formula	symmetry	theory	computed electronic band gap [eV]
hexagonal Pd5AuSn3	P6_3/mcm	HSE12	0.00